In2PAs in Pca21, (100) surface, 3.6 Å film; r²SCAN+SOC (remark: doubtful: it includes the strain energy of another functional's geometry); γ_surf 0.35 J m⁻²
Hf2TiN in Immm, No. 71, (010) face, 4.1-Å-thick slab; GGA-PBEsol; γ_surf 1.97 J m⁻²
TaNb4 in I4/m, (001) surface, 6.5 Å film; HSE (remark: doubtful: it includes the strain energy of another functional's geometry); γ_surf 2.74 J m⁻²
Li2O in P4_2/mnm, No. 136, (101) face, 12.4-Å-thick slab; r²SCAN; γ_surf 0.92 J m⁻²
Ta2W in Cmcm, No. 63, (001) face, 9.2-Å-thick slab; HISS (remark: doubtful: it includes the strain energy of another functional's geometry); γ_surf 3.16 J m⁻²
MoNiAs in P-62m, No. 189, (10-10) face, 5.2-Å-thick slab; GGA-PBEsol; γ_surf 2.08 J m⁻²
CuInS2 in R3m, No. 160, (11-20) face, 7.8-Å-thick slab; PET-MAD-S 1.6+D3(BJ) (machine-learned potential); γ_surf 0.58 J m⁻²
Mg8Pd2Sn3 in Cmmm, No. 65, (100) face, 13.0-Å-thick slab; r²SCAN+rVV10 (remark: doubtful: it includes the strain energy of another functional's geometry); γ_surf 0.69 J m⁻²
BaAg2In2 in P4/nmm, No. 129, (100) face, 7.2-Å-thick slab; HSE (remark: doubtful: it includes the strain energy of another functional's geometry); γ_surf 0.63 J m⁻²
AuAl in P4/nmm, No. 129, (001) face, 10.5-Å-thick slab; PET-OMAD-S (machine-learned potential); γ_surf 1.05 J m⁻²
Pb3S2Br2 in C2/m, (001) surface, 7.6 Å film; sX-LDA (remark: doubtful: it includes the strain energy of another functional's geometry); γ_surf 0.09 J m⁻²
Ti3TaIn2C2 in P3m1, No. 156, (11-20) face, 4.7-Å-thick slab; vdW-DF3-opt1 (remark: doubtful: it includes the strain energy of another functional's geometry); γ_surf 2.44 J m⁻²
CdSbO2Cl in P2_1/m, No. 11, (110) face, 6.6-Å-thick slab; SG4 (remark: doubtful: it includes the strain energy of another functional's geometry); γ_surf 0.36 J m⁻²
Hf2Zr2NbN5 in Imm2, No. 44, (010) face, 4.5-Å-thick slab; r²SCAN; γ_surf 1.51 J m⁻²
Ta5Cu4Ge4 in I4/m, No. 87, (101) face, 3.4-Å-thick slab; HSE (remark: doubtful: it includes the strain energy of another functional's geometry); γ_surf 2.29 J m⁻²
RhAuSn2 in P-3m1, No. 164, (11-20) face, 10.4-Å-thick slab; HSE (remark: doubtful: it includes the strain energy of another functional's geometry); γ_surf 1.06 J m⁻²
MoP2 in Cmc2_1, No. 36, (100) face, 4.7-Å-thick slab; PET-OMAD-S (machine-learned potential); γ_surf 2.41 J m⁻²
Ca2CrNbO6 in P2_1/c, No. 14, (010) face, 8.2-Å-thick slab; HSE (remark: not the ground state); γ_surf 1.42 J m⁻²
RhPt in R-3m, (10-11) surface, 7.0 Å film; r²SCAN; γ_surf 2.18 J m⁻²
HfZr2C3 in P-3m1, No. 164, (10-10) face, 5.7-Å-thick slab; GGA-PBEsol; γ_surf 3.96 J m⁻²
ordered CdSe0.4Te0.6 in Imm2, No. 44, (100) face, 9.0-Å-thick slab; PBEsol+D3(BJ) (remark: doubtful: it includes the strain energy of another functional's geometry); γ_surf 0.51 J m⁻²
Ta3VN4 in P-6m2, No. 187, (11-20) face, 7.2-Å-thick slab; r²SCAN+D3(BJ) (remark: doubtful: it includes the strain energy of another functional's geometry); γ_surf 3.62 J m⁻²
Zr2NbRh in P4/mmm, No. 123, (110) face, 9.3-Å-thick slab; HSE (remark: doubtful: it includes the strain energy of another functional's geometry); γ_surf 1.85 J m⁻²
WIrRh in P2_1/m, No. 11, (010) face, 8.7-Å-thick slab; HISS (remark: doubtful: it includes the strain energy of another functional's geometry); γ_surf 3.03 J m⁻²